{"compound": "Er-doped m-Hf0.5Zr0.5O2 (P21/c), 6.25 cat% Er, with 1.56% compensating O vacancies", "system": "in-plane lattice fixed to the polar phase's (001) plane at +2% biaxial strain, most stable orientation of this phase, one Hf15Zr15Er2O63 special quasirandom structure", "method": "HSE06 on r2SCAN+rVV10 geometries", "remark": "not checked against measurements", "energy referenced to the polar Pca21 film [meV per formula unit]": -88.6}
{"compound": "α-Al2O3", "space_group": "R-3c", "system": "Au on Al's site, charge -1, spin 1/2, about C1 symmetry, nucleus: O with 3 Al at 1.82 to 1.96 Å and 1 Au at 2.26 Å, 2.26 Å from the atom with the most spin", "method": "r2SCAN on HSE06 geometries", "quadrupolar coupling constant χ of oxygen-17 [MHz]": 2.02, "site spin magnetisation (Voronoi-cell integration) [electrons]": 0.109}
{"compound": "HF-promoted aqueous Si–Br hydrolysis in SiH(SiH3)2–Br (a model cluster for Si after halogen etching)", "system": "associative attack at 1 molar etchant, with 3 more water molecules included explicitly", "method": "ωB97M-V/SMD//B3LYP-D4", "remark": "this method missed its lab check; counts from a minimum that may not be reached; rough, as its top isn't a saddle", "Gibbs free energy of activation ΔG‡ at 25 °C for the greatest climb from the reactants or any previously reached minimum (whether or not on the path) [kJ/mol]": 38.0, "log10 of the Eyring rate constant per bond (s⁻¹) at 25 °C and 1 M etchant": 6.1}
{"compound": "nitrided SiO2 on Si(001)", "system": "O atom (bonded to 2 Si at 1.62 to 1.64 Å with an angle of 129°; 2.8 Å from the defect's centre; 4.9 Å into the amorphous SiO2 from the interface) at a Si dangling bond (backed by three O) with added OH (charge 0; 5.4 Å into the amorphous SiO2 from the interface) in a stack", "method": "PBEsol ΔSCF on HSE06 geometries", "remark": "atoms' shifts narrowly missed their lab check; one small model of the interface", "EB(O 1s, with defect) − EB(O 1s, same atom without defect) [eV]": 0.35, "O 1s initial-state shift referenced to the same atom without the defect [eV]": 0.42, "final-state component of the O 1s CLS vs. the same atom in the defect-free cell [eV]": -0.07}
{"compound": "amorphous In-Zn-O with In:Zn = 2:1", "system": "O atom (bonded to 2 In and 2 Zn at 1.91 to 2.24 Å), no defects, quench #7", "method": "LAK on r2SCAN geometries", "remark": "such values missed their lab check; a learned potential made the glass", "¹⁷O quadrupolar coupling constant C_Q [MHz]": 2.24}
{"compound": "SiH2Cl2(ad) → SiHCl2(ad) + H(ad) on Co/Si-terminated CoSi(100) precovered with CH2CHCH2 at 3.4 × 10¹⁴ cm⁻²", "system": "periodic surface cell of 1.17 square nanometres", "method": "RPBE//rev-vdW-DF2", "remark": "not checked against measurements; the layer rearranges into a higher form than its reference, and a lower one may exist; an adsorbed state may be short-lived; it may split as it lands", "energy change of the surface reaction, each species adsorbed on its own [eV]": 0.07}
{"compound": "amorphous In-Ga-Zn oxide (In:Ga:Zn = 3:1:1)", "system": "In atom (bonded to 6 O at 2.13 to 2.26 Å), defect-free, quenched sample 6", "method": "r2SCAN with semicore states", "remark": "such values missed their lab check, which had only other elements; a learned potential made the glass", "QCC C_Q for In-115 [MHz]": 140}
{"compound": "Si-N cleavage reaction in silicon nitride wet etching by aqueous HF2⁻ (model cluster SiF3-NHSiH3)", "system": "associative attack at 1 molar etchant, with 4 more water molecules included explicitly", "method": "ωB97M-V/C-PCM//B3LYP-D4", "remark": "this method missed its lab check; ωB97M-V's Si-N barriers are far below those from measured etch rates", "ΔG‡ at 25 °C (maximum rise in G from the reactants or any prior minimum) [kJ/mol]": 28.0, "log10 of the Eyring rate constant per bond (s⁻¹) at 25 °C and 1 M etchant": 7.9}